Relaxed structures from a DFT study of In on Hf's site near the interface of amorphous HfO2 on amorphous InGaZn4O7

They can include metastable forms and reference structures, such as a clean host or a free molecule. Learned potentials proposed many of the starting structures, and made any amorphous part.

A periodic cell (Ga11Hf39In12O157Zn44, net moment 1 μB), relaxed in r2SCAN:
263
Lattice="11 0 0 0 11 0 0 0 26.5684" pbc="T T T"
O 4.383 8.584 0.169
O 10.958 7.093 0.574
O 2.942 6.452 0.665
In 1.502 2.487 0.811
O 6.772 8.945 0.926
O 9.72 9.479 0.875
Zn 0.178 10.759 1.023
Zn 7.334 7.082 1.119
O 6.167 5.524 1.324
Zn 5.904 1.762 1.416
O 1.317 4.442 1.464
Zn 2.842 8.343 1.461
O 5.16 10.952 1.542
O 1.834 9.924 1.593
In 7.993 10.491 1.586
O 10.875 1.558 1.997
Zn 4.423 6.005 1.974
Zn 3.319 0.029 2.168
Zn 10.178 7.925 2.184
O 7.812 1.422 2.312
O 2.637 1.844 2.458
Zn 5.534 9.119 2.511
O 5.424 3.2 2.594
Ga 9.317 2.345 2.745
O 8.912 4.111 2.66
Zn 6.938 4.339 2.683
O 8.432 7.244 2.78
O 4.237 7.781 2.889
Zn 1.475 5.151 3.207
O 3.455 5.398 3.615
O 7.046 9.943 3.581
Zn 0.994 1.823 3.69
In 3.741 3.196 3.725
O 0.127 6.49 3.654
O 10.258 9.157 3.912
O 3.992 10.573 4.026
In 9.055 5.696 4.104
Zn 5.792 0.232 4.37
O 1.724 3.502 4.44
Zn 8.211 8.672 4.432
O 9.97 1.871 4.494
O 7.103 4.873 4.609
Ga 3.618 7.029 4.608
O 2.192 8.34 4.58
Zn 10.146 10.933 4.696
Ga 0.407 7.942 4.767
O 5.031 2.048 5.028
O 1.263 0.287 5.086
Ga 2.73 10.021 5.166
Zn 6.368 3.353 5.444
O 8.279 7.193 5.658
O 5.047 7.369 5.723
O 10.055 4.955 5.85
Zn 1.054 4.678 5.905
Zn 9.565 3.062 6.077
Zn 6.534 6.136 6.072
O 8.906 10.401 6.093
O 2.379 6.092 6.257
O 6.01 10.84 6.383
Ga 1.177 1.349 6.63
O 0.093 7.94 6.577
O 7.77 2.422 6.712
Zn 5.362 8.982 6.736
Zn 4.671 1.299 6.759
O 5.347 4.497 6.847
Ga 7.694 0.507 6.912
O 0.453 2.992 6.927
O 3.286 9.48 6.884
In 9.467 6.571 7.304
O 2.849 1.128 7.381
Zn 10.194 9.574 7.356
Zn 3.72 5.309 7.46
Zn 2.003 7.674 7.539
O 0.109 0.301 7.718
O 7.623 5.536 7.941
In 6.577 3.662 8.385
O 6.346 8.359 8.351
O 5.225 2.023 8.497
Ga 2.666 10.463 8.455
O 7.725 0.281 8.728
Zn 0.657 3.893 8.711
O 10.682 5.568 8.711
O 9.396 8.399 8.745
O 3.506 6.913 8.837
O 2.616 4.166 8.855
O 1.476 9.083 8.856
Zn 3.314 2.376 9.195
Ga 0.257 0.94 9.452
Zn 4.635 8.374 9.465
Zn 5.775 0.534 9.57
In 6.715 6.478 9.564
O 4.214 10.27 9.563
O 2.064 0.786 9.815
In 7.709 9.355 9.802
O 10.769 2.62 9.875
O 5.341 4.908 9.985
In 10.921 8.945 10.286
Zn 8.27 1.377 10.38
O 7.363 3.143 10.365
In 3.297 5.509 10.426
Ga 10.261 5.924 10.434
O 10.129 10.887 10.395
O 8.413 6.156 10.835
O 6.071 8.002 10.87
O 4.017 2.173 11.05
O 0.531 7.114 11.056
O 6.913 10.999 11.068
Zn 5.571 3.37 11.336
In 3.365 0.056 11.493
O 8.934 8.904 11.515
Zn 8.391 4.306 11.597
O 10.393 4.583 11.716
Zn 10.802 2.67 11.845
O 1.605 9.873 11.907
O 2.257 4.635 12.063
O 3.703 6.936 12.058
Zn 2.09 8.029 12.078
O 9.087 1.649 12.193
Zn 9.412 10.67 12.259
Zn 2.719 2.704 12.485
Zn 8.216 7.406 12.497
O 4.706 9.794 12.523
Ga 5.145 8.005 12.58
Zn 6.362 10.796 12.918
Zn 0.577 5.614 12.955
O 5.124 4.099 13.091
O 0.954 1.892 13.223
O 3.673 0.999 13.448
O 8.146 4.144 13.518
O 6.491 7.064 13.462
O 6.458 1.679 13.601
Zn 3.497 5.214 13.551
Zn 1.047 10.896 13.585
Ga 8.189 2.298 13.721
O 1.357 7.306 13.704
O 9.511 6.721 13.781
O 10.223 10.04 13.913
Zn 6.431 5.083 14.059
Zn 10.665 8.174 14.296
O 7.126 9.641 14.311
O 3.013 3.295 14.426
Hf 4.82 2.314 14.648
O 0.035 4.527 14.598
O 4.472 8.387 14.695
Zn 4.054 10.4 14.653
O 9.149 1.384 14.944
O 2.089 10.057 15.003
Hf 1.131 3.013 15.114
Hf 9.259 5.361 15.28
O 3.112 5.962 15.322
Hf 2.532 7.899 15.335
Hf 8.716 10.318 15.393
Hf 6.511 7.872 15.541
O 7.278 5.916 15.651
O 5.281 3.892 15.907
O 4.853 0.783 15.986
O 8.347 3.735 16.123
O 0.553 8.035 16.097
O 8.527 8.333 16.084
O 0.14 1.951 16.41
O 7.643 0.476 16.645
O 2.036 3.665 16.851
O 5.268 6.596 16.925
O 10.178 10.194 16.856
Hf 9.048 2.056 16.99
Hf 3.603 4.943 17.033
O 5.92 9.123 17.026
O 9.786 5.995 17.085
In 1.346 10.262 17.086
O 2.902 8.693 17.168
Hf 6.743 4.565 17.379
Hf 10.158 7.944 17.544
Hf 5.894 0.109 17.684
O 2.101 0.872 18.032
O 7.408 2.77 18.232
O 10.202 3.491 18.239
Hf 4.484 7.969 18.185
Hf 1.002 2.427 18.391
O 4.973 4.238 18.427
O 3.05 6.27 18.441
O 10.132 0.919 18.459
O 7.658 5.776 18.734
O 0.364 9.205 18.788
O 8.714 8.553 18.913
O 4.66 9.936 18.928
O 7.382 0.108 19.116
O 5.152 1.534 19.198
Hf 9.55 5.108 19.239
O 0.174 6.605 19.186
O 2.279 3.819 19.374
Hf 9.252 10.473 19.636
O 5.595 7.406 19.843
Hf 4.197 3.288 20.059
Hf 1.781 5.666 20.135
Hf 7.193 1.983 20.225
Hf 7.613 7.641 20.321
O 0.57 2.029 20.46
O 8.563 3.656 20.459
Hf 4.377 0.014 20.556
Hf 1.131 8.905 20.576
O 2.386 10.445 20.6
O 8.945 1.131 20.786
O 10.872 4.668 20.841
O 2.669 7.56 20.759
O 8.914 6.374 20.998
O 3.377 1.744 21.146
O 5.909 3.399 21.103
O 10.804 10.371 21.111
O 3.606 5.031 21.247
O 8.318 9.464 21.309
O 6.148 0.544 21.468
Hf 9.964 2.74 21.566
Hf 4.666 7.309 21.693
Hf 1.575 0.904 21.808
O 4.696 9.429 21.842
O 10.943 7.903 22.076
O 6.667 7.965 22.194
O 1.397 5.843 22.359
Hf 10.17 5.863 22.522
O 7.887 2.492 22.739
O 5.779 5.844 22.666
Hf 6.541 10.027 22.724
O 1.706 3.111 22.871
Hf 9.885 9.817 22.896
O 10.833 1.151 22.975
Hf 6.548 4.011 22.971
O 1.571 9.616 22.955
Hf 2.913 4.563 23.151
O 10.292 3.893 23.261
O 3.603 7.29 23.405
O 8.271 5.436 23.498
Hf 1.556 7.619 23.469
O 4.62 3.428 23.622
O 8.27 10.832 23.573
O 2.464 0.895 23.722
O 8.851 8.196 23.793
Hf 7.089 7.043 24.107
O 5.713 0.554 24.25
Hf 0.471 2.462 24.502
O 10.969 6.68 24.521
O 6.043 8.862 24.531
Hf 7.761 1.469 24.664
Hf 4.064 1.825 24.846
O 2.457 5.644 24.845
O 10.764 9.665 24.773
Zn 9.098 4.116 24.949
Hf 1.837 10.393 24.931
O 7.15 3.525 25.006
O 9.53 2.05 25.186
O 5.594 6.085 25.279
O 2.144 8.39 25.282
O 2.365 2.903 25.499
Hf 3.912 7.136 25.493
Hf 9.847 8.063 25.666
O 10.952 4.089 25.777
O 3.637 10.984 25.789
O 8.184 6.976 25.931
O 0.847 0.847 26.027
Hf 5.542 10.15 26.086
O 7.253 0.372 26.341
Zn 5.877 4.362 26.28
O 5.044 2.58 26.404
Hf 1.087 5.623 26.403

A periodic cell (Ga11Hf39In12O157Zn44, net moment 1 μB), relaxed in r2SCAN:
263
Lattice="11 0 0 0 11 0 0 0 26.5684" pbc="T T T"
O 4.364 8.602 0.145
O 10.935 7.103 0.54
O 2.919 6.472 0.669
In 1.456 2.498 0.818
O 6.753 8.958 0.913
O 9.707 9.483 0.87
Zn 0.15 10.769 1.044
Zn 7.321 7.097 1.105
O 6.158 5.532 1.315
Zn 5.883 1.779 1.409
Zn 2.833 8.356 1.45
O 1.262 4.459 1.459
O 1.834 9.946 1.547
O 5.144 10.968 1.516
In 7.977 10.503 1.56
O 10.847 1.563 2.016
Zn 4.41 6.016 1.962
Zn 3.309 0.052 2.159
Zn 10.159 7.919 2.164
O 7.79 1.432 2.292
O 2.61 1.858 2.464
Zn 5.52 9.143 2.494
O 5.396 3.218 2.584
O 8.889 4.116 2.673
Zn 6.913 4.354 2.691
Ga 9.289 2.35 2.759
O 8.415 7.246 2.777
O 4.23 7.798 2.879
Zn 1.46 5.166 3.2
O 3.439 5.416 3.611
O 7.037 9.954 3.573
Zn 0.974 1.836 3.705
In 3.724 3.206 3.728
O 0.109 6.505 3.65
O 10.243 9.167 3.912
O 3.982 10.587 4.018
In 9.041 5.701 4.112
Zn 5.786 0.236 4.378
O 1.707 3.521 4.441
Zn 8.194 8.665 4.413
O 9.947 1.876 4.506
O 7.084 4.88 4.619
Ga 3.62 7.05 4.595
O 2.182 8.349 4.589
Zn 10.125 10.937 4.705
Ga 0.392 7.954 4.768
O 5.021 2.062 5.034
O 1.258 0.298 5.1
Ga 2.728 10.032 5.17
Zn 6.355 3.366 5.472
O 8.27 7.199 5.666
O 5.04 7.382 5.722
Zn 1.046 4.686 5.916
O 10.046 4.96 5.858
Zn 9.557 3.067 6.092
Zn 6.524 6.146 6.086
O 8.902 10.417 6.116
O 2.368 6.094 6.283
O 6.01 10.85 6.389
Ga 1.171 1.349 6.649
O 0.078 7.944 6.581
O 7.765 2.432 6.737
Zn 5.366 8.988 6.748
Zn 4.669 1.304 6.765
Ga 7.689 0.515 6.942
O 0.448 2.994 6.938
O 5.351 4.513 6.879
O 3.295 9.5 6.887
In 9.464 6.572 7.317
O 2.848 1.144 7.404
Zn 10.184 9.577 7.367
Zn 3.715 5.317 7.481
Zn 1.993 7.668 7.553
O 0.108 0.301 7.741
O 7.631 5.539 7.969
In 6.59 3.664 8.415
O 6.352 8.36 8.36
O 5.24 2.027 8.497
Ga 2.672 10.466 8.465
Zn 0.652 3.886 8.725
O 10.674 5.559 8.728
O 7.721 0.283 8.759
O 9.395 8.411 8.771
O 2.61 4.168 8.883
O 3.505 6.91 8.86
O 1.478 9.089 8.854
Zn 3.324 2.379 9.193
Ga 0.254 0.936 9.473
Zn 4.641 8.371 9.466
Zn 5.783 0.551 9.596
In 6.734 6.48 9.597
O 4.221 10.272 9.579
O 2.061 0.78 9.837
In 7.713 9.36 9.833
O 10.743 2.613 9.888
O 5.357 4.91 10.021
In 10.934 8.953 10.298
O 7.378 3.133 10.41
O 10.122 10.9 10.437
Zn 8.293 1.375 10.452
In 3.3 5.506 10.457
Ga 10.286 5.903 10.464
O 8.434 6.131 10.869
O 6.076 8.018 10.877
O 4.048 2.169 11.029
O 0.54 7.117 11.045
O 6.925 0.011 11.102
Zn 5.578 3.379 11.366
In 3.364 0.04 11.498
O 8.96 8.896 11.556
Zn 8.412 4.28 11.654
O 10.415 4.561 11.748
Zn 10.804 2.642 11.857
O 1.612 9.828 11.917
O 2.272 4.621 12.103
O 3.717 6.928 12.082
Zn 2.065 7.966 12.106
O 9.1 1.63 12.32
Zn 9.423 10.652 12.31
Zn 2.749 2.697 12.465
Zn 8.288 7.366 12.521
Ga 5.162 7.994 12.596
O 4.733 9.797 12.555
Zn 6.385 10.845 12.947
O 5.128 4.079 13.147
Zn 0.521 5.539 13.083
O 1 1.811 13.151
O 3.755 1.03 13.406
O 6.551 7.067 13.437
O 8.172 4.141 13.579
Zn 3.472 5.184 13.619
Zn 1.066 10.84 13.607
O 6.54 1.68 13.746
O 1.338 7.245 13.74
O 9.576 6.648 13.822
Ga 8.277 2.312 13.888
Zn 6.468 5.103 14.037
O 10.213 10.089 14.01
Zn 10.624 8.185 14.326
O 7.144 9.675 14.342
O 2.963 3.252 14.448
Zn 4.126 10.357 14.562
Hf 4.824 2.312 14.681
O 10.955 4.332 14.664
O 4.53 8.309 14.681
O 2.209 10.005 14.934
Hf 1.135 2.785 15.099
O 9.342 1.55 15.185
Hf 2.535 7.892 15.338
Hf 9.299 5.322 15.367
O 3.109 5.944 15.393
Hf 6.555 7.902 15.511
Hf 8.683 10.427 15.455
O 7.313 5.955 15.633
O 4.689 0.753 16.008
O 5.188 3.879 15.966
O 8.623 8.361 16.013
O 0.577 8.176 16.068
O 8.25 3.787 16.228
O 0.846 1.287 16.319
O 7.391 0.675 16.423
O 1.898 3.632 16.826
O 5.365 6.562 16.973
O 5.986 9.137 17.007
Hf 3.485 4.856 17.09
O 9.877 6.052 17.146
O 3.005 8.732 17.134
In 1.746 10.482 17.091
Hf 8.763 2.099 17.229
O 9.585 10.237 17.249
Hf 6.645 4.717 17.386
Hf 10.216 8.054 17.523
Hf 5.82 0.147 17.643
O 10.241 3.486 18.092
Hf 4.539 7.931 18.176
O 7.284 2.903 18.329
O 2.442 0.936 18.393
O 10.225 1.055 18.369
Hf 1.082 2.335 18.377
O 3.041 6.311 18.41
O 4.912 4.273 18.467
O 0.519 9.399 18.545
O 7.687 5.825 18.744
O 7.489 0.312 18.919
O 4.724 9.899 18.914
O 8.839 8.511 19.002
O 5.154 1.523 19.209
Hf 9.569 5.107 19.2
O 2.309 3.84 19.283
O 0.291 6.872 19.294
Hf 9.283 10.539 19.48
O 5.618 7.402 19.844
Hf 4.172 3.228 20.057
Hf 1.824 5.67 20.148
Hf 7.187 1.994 20.323
Hf 7.646 7.631 20.333
O 0.643 1.995 20.441
O 8.64 3.654 20.393
Hf 1.049 8.776 20.363
Hf 4.326 10.979 20.512
O 2.383 10.293 20.586
O 10.95 4.687 20.724
O 8.977 1.127 20.76
O 2.677 7.565 20.765
O 8.949 6.343 20.981
O 10.816 10.304 20.984
O 5.878 3.433 21.093
O 3.355 1.675 21.195
O 3.581 5.017 21.219
O 8.285 9.507 21.25
O 6.146 0.496 21.391
Hf 10.047 2.715 21.491
Hf 4.662 7.34 21.682
Hf 1.57 0.743 21.787
O 4.689 9.427 21.841
O 10.93 7.939 22.04
O 6.682 7.962 22.183
O 1.383 5.878 22.348
Hf 10.188 5.867 22.513
O 7.788 2.474 22.644
O 5.746 5.861 22.661
Hf 6.554 10.02 22.687
Hf 9.875 9.827 22.808
O 10.819 1.135 22.891
O 1.709 3.203 22.904
Hf 6.521 4.034 22.975
O 1.545 9.708 22.979
O 10.278 3.892 23.17
Hf 2.932 4.624 23.153
O 3.576 7.278 23.388
Hf 1.545 7.691 23.412
O 8.263 5.443 23.489
O 8.264 10.838 23.533
O 4.608 3.445 23.623
O 8.842 8.207 23.748
O 2.34 0.964 23.758
Hf 7.086 7.056 24.101
O 5.698 0.566 24.213
Hf 0.507 2.443 24.451
O 10.967 6.707 24.473
O 6.034 8.869 24.508
Hf 7.739 1.464 24.617
O 10.725 9.69 24.734
Hf 4.037 1.845 24.839
Zn 9.111 4.096 24.891
O 2.466 5.637 24.87
O 7.15 3.524 24.974
Hf 1.795 10.411 24.966
O 9.526 2.059 25.08
O 5.578 6.096 25.273
O 2.117 8.398 25.252
O 2.364 2.894 25.541
Hf 3.888 7.143 25.481
Hf 9.843 8.087 25.623
O 10.961 4.088 25.712
O 3.628 10.995 25.75
O 8.169 7.018 25.915
O 0.8 0.862 26.044
Hf 5.531 10.161 26.053
O 7.254 0.371 26.3
Zn 5.877 4.371 26.261
O 5.053 2.585 26.38
Hf 1.068 5.627 26.385

A periodic cell (Ga11Hf39In12O157Zn44, charge -1), relaxed in r2SCAN:
263
Lattice="11 0 0 0 11 0 0 0 26.5684" pbc="T T T"
O 4.383 8.632 0.18
O 10.955 7.125 0.546
O 2.946 6.501 0.695
In 1.445 2.511 0.849
O 6.783 8.968 0.905
O 9.723 9.5 0.851
Zn 0.173 10.771 1.05
Zn 7.346 7.103 1.098
O 6.178 5.544 1.32
Zn 5.906 1.793 1.416
O 1.288 4.478 1.485
Zn 2.851 8.369 1.481
O 5.168 10.982 1.53
O 1.851 9.957 1.576
In 7.998 10.513 1.567
O 10.852 1.566 2.032
Zn 4.43 6.022 1.973
Zn 3.33 0.067 2.164
Zn 10.165 7.929 2.159
O 7.8 1.437 2.312
O 2.618 1.863 2.481
Zn 5.544 9.139 2.481
O 5.401 3.232 2.585
O 8.898 4.119 2.682
Zn 6.921 4.362 2.698
Ga 9.297 2.355 2.781
O 8.428 7.254 2.778
O 4.26 7.801 2.9
Zn 1.477 5.176 3.226
O 3.457 5.418 3.622
O 7.055 9.954 3.569
Zn 0.986 1.837 3.719
In 3.735 3.211 3.738
O 0.115 6.503 3.654
O 10.259 9.172 3.901
O 3.991 10.59 4.02
In 9.045 5.71 4.117
Zn 5.797 0.232 4.369
Zn 8.21 8.685 4.442
O 9.957 1.873 4.522
O 1.719 3.523 4.452
O 7.089 4.877 4.628
Ga 3.636 7.048 4.607
O 2.194 8.345 4.582
Zn 10.139 10.933 4.721
Ga 0.402 7.955 4.761
O 5.031 2.058 5.032
O 1.265 0.291 5.095
Ga 2.739 10.028 5.167
Zn 6.367 3.358 5.481
O 8.274 7.198 5.667
O 5.05 7.369 5.739
Zn 1.044 4.69 5.925
O 10.044 4.957 5.858
Zn 9.558 3.067 6.107
Zn 6.531 6.134 6.104
O 8.899 10.381 6.106
O 2.373 6.09 6.285
O 6.014 10.84 6.374
Ga 1.175 1.35 6.641
O 0.082 7.934 6.568
O 7.769 2.415 6.733
Zn 4.672 1.29 6.759
Zn 5.37 8.983 6.757
Ga 7.694 0.494 6.936
O 0.457 2.996 6.928
O 5.344 4.493 6.884
O 3.307 9.497 6.879
In 9.464 6.575 7.322
O 2.847 1.133 7.395
Zn 10.206 9.562 7.381
Zn 3.714 5.307 7.49
Zn 1.989 7.655 7.556
O 0.074 0.317 7.704
O 7.622 5.525 7.956
In 6.574 3.646 8.427
O 6.354 8.351 8.357
O 5.23 2.005 8.493
Ga 2.67 10.459 8.456
O 7.707 0.264 8.746
Zn 0.65 3.873 8.724
O 10.688 5.554 8.707
O 9.411 8.389 8.769
O 1.44 9.105 8.803
O 2.607 4.15 8.883
O 3.5 6.906 8.856
Zn 3.322 2.362 9.202
Ga 0.225 0.927 9.444
Zn 4.646 8.364 9.48
Zn 5.749 0.531 9.612
In 6.735 6.458 9.595
O 4.189 10.256 9.587
O 2.031 0.776 9.821
O 10.681 2.6 9.831
In 7.734 9.343 9.825
O 5.349 4.888 10.029
In 10.973 8.954 10.335
Zn 8.29 1.354 10.439
O 7.365 3.11 10.406
Ga 10.302 5.902 10.445
O 10.084 10.889 10.394
In 3.282 5.507 10.46
O 8.447 6.112 10.842
O 6.082 7.986 10.864
O 4.061 2.112 11.027
O 0.568 7.092 11.028
O 6.918 10.991 11.078
Zn 5.569 3.355 11.39
O 8.976 8.877 11.549
In 3.268 10.993 11.526
Zn 8.422 4.261 11.633
O 10.419 4.539 11.705
Zn 10.786 2.623 11.802
O 1.53 9.781 11.891
O 2.28 4.599 12.09
O 3.712 6.897 12.074
Zn 2.067 7.957 12.173
O 9.086 1.607 12.319
Zn 9.467 10.644 12.293
Zn 2.75 2.684 12.409
Zn 8.332 7.336 12.516
O 4.71 9.723 12.475
Ga 5.176 7.926 12.592
Zn 6.349 10.848 12.893
O 1.031 1.813 13.006
Zn 0.45 5.501 13.102
O 5.114 4.03 13.184
O 3.801 0.95 13.424
O 6.601 7.023 13.397
O 8.17 4.112 13.548
Zn 3.445 5.151 13.636
O 6.522 1.673 13.745
O 9.607 6.57 13.8
O 1.34 7.153 13.758
Zn 1.006 10.891 13.85
Ga 8.272 2.3 13.9
Zn 6.487 5.078 13.976
O 10.165 10.039 13.998
Zn 10.611 8.144 14.315
O 6.976 9.693 14.335
O 2.96 3.197 14.404
Zn 4.235 10.177 14.426
O 4.55 8.139 14.648
Hf 4.798 2.236 14.704
O 10.903 4.28 14.665
O 2.347 9.755 14.731
Hf 1.135 2.737 15.024
O 9.341 1.529 15.193
Hf 9.284 5.3 15.419
O 3.071 5.825 15.447
Hf 2.472 7.786 15.404
Hf 8.59 10.421 15.393
Hf 6.507 7.838 15.505
O 7.269 5.878 15.608
O 1.032 0.902 15.682
O 8.566 8.298 15.813
O 4.478 0.621 16.093
O 5.094 3.76 16.05
O 0.551 8.108 16.073
O 8.236 3.747 16.237
O 7.268 0.752 16.328
O 1.835 3.426 16.806
In 2.371 10.755 16.788
O 5.404 6.574 16.994
O 5.994 9.132 17.001
Hf 3.405 4.705 17.134
O 3.009 8.775 17.143
O 9.407 10.236 17.135
O 9.787 6.157 17.16
Hf 8.732 2.023 17.251
Hf 6.632 4.7 17.398
Hf 10.046 8.214 17.391
Hf 5.858 0.116 17.65
O 10.27 3.649 18.044
Hf 4.523 7.897 18.192
O 2.291 1.038 18.328
O 3.032 6.302 18.337
O 10.257 1.205 18.375
O 7.282 2.921 18.353
O 4.903 4.282 18.507
Hf 0.936 2.41 18.562
O 0.201 9.44 18.655
O 7.581 0.395 18.825
O 7.67 5.789 18.767
O 8.698 8.557 18.942
O 4.72 9.896 18.915
O 5.147 1.505 19.201
O 2.344 3.896 19.24
Hf 9.594 5.17 19.185
O 0.347 6.867 19.38
Hf 9.428 10.583 19.392
O 5.63 7.419 19.852
Hf 4.191 3.233 20.087
Hf 1.86 5.712 20.145
Hf 7.233 1.996 20.294
Hf 7.657 7.661 20.337
Hf 1.031 8.78 20.316
O 8.656 3.66 20.403
O 2.391 10.308 20.524
Hf 4.341 10.976 20.52
O 0.672 2.055 20.568
O 2.753 7.596 20.668
O 9 1.101 20.779
O 10.962 4.69 20.753
O 8.988 6.392 20.98
O 10.886 10.358 21.029
O 5.903 3.404 21.111
O 3.362 1.666 21.207
O 3.623 5.029 21.213
O 8.347 9.506 21.27
O 6.191 0.483 21.362
Hf 9.999 2.715 21.554
Hf 4.672 7.386 21.681
Hf 1.587 0.698 21.817
O 4.687 9.459 21.877
O 10.957 8.008 22.06
O 6.682 8.003 22.194
O 1.423 5.953 22.338
Hf 10.245 5.872 22.475
O 7.863 2.504 22.667
O 5.762 5.881 22.66
Hf 6.567 10.053 22.709
Hf 9.846 9.872 22.777
O 10.848 1.141 22.944
O 1.786 3.319 23.017
Hf 6.568 4.061 22.963
O 1.712 9.742 22.993
O 10.315 3.915 23.203
Hf 3.02 4.73 23.171
O 3.568 7.255 23.383
Hf 1.539 7.749 23.439
O 8.287 5.471 23.464
O 4.657 3.489 23.649
O 8.265 10.874 23.561
O 2.344 1.026 23.782
O 8.824 8.257 23.776
Hf 7.104 7.072 24.096
O 5.718 0.587 24.212
Hf 0.561 2.474 24.467
O 10.982 6.719 24.477
O 6.016 8.876 24.525
Hf 7.766 1.506 24.648
O 10.8 9.65 24.675
Hf 4.054 1.893 24.846
Zn 9.15 4.133 24.899
O 2.503 5.657 24.921
O 7.187 3.569 24.971
Hf 1.835 10.441 24.976
O 9.551 2.089 25.106
O 5.592 6.122 25.279
O 2.157 8.425 25.278
Hf 3.909 7.182 25.497
O 2.404 2.89 25.618
Hf 9.859 8.099 25.61
O 10.995 4.101 25.749
O 3.658 0.025 25.756
O 8.197 7.002 25.912
O 0.812 0.864 26.057
Hf 5.55 10.185 26.058
O 7.271 0.395 26.317
Zn 5.904 4.399 26.254
O 5.113 2.599 26.376
Hf 1.096 5.645 26.412
